Calculated properties

According to PET-OMAD-S (machine-learned potential), HfTa2Si3C6 in P3m1 has a V/N of 12 Å^3/atom.

At the PET-OMat-S (machine-learned potential) level, SrAl2HfO6 in Imm2 (at 3 GPa) shows a V/N of 10 Å^3/atom.

According to PBE+U, TlMnO3 in P63cm has a V/N of 13 Å^3/atom.

According to optB86b-vdW, YZrPt4 in #216 (at 10 GPa) has a V/N of 17 Å^3/atom.